Compound & System & Theory & Remark & Bond length Cl-H [Å] & Bond length Cl-Ru (to the surface) [Å] & Height above the adsorbate-free surface's top heavy atom [Å] \\
\hline
clean RuAl(110) surface & Cl atom (bonded to H, and to Ru of the surface) of intact adsorbed HCl, coverage = 1.00/nm2 & r2SCAN+rVV10 & at best metastable, as a reacted form is lower & 1.29 & 2.56 & 2.7 \\